Calculated properties

Q: What does ωB97M-V//r2SCAN+rVV10 give for HfCl4 adsorbed on a full inhibitor layer of trimethoxy(propyl)silane (bound by Si(nPr)(OMe)3 + H* → SiC5H13O2* + CH4O; 2.8 per nm²) on a-SiO2 slab with 4.1 surface OH per nm² (surface cell area 1.45 nm²) (remark: not checked against measurements; one patch of a glass that a learned potential made; the slab has a lower form)?
A: The ΔE_ads for the molecularly adsorbed state (negative = stable) is -1.05 eV.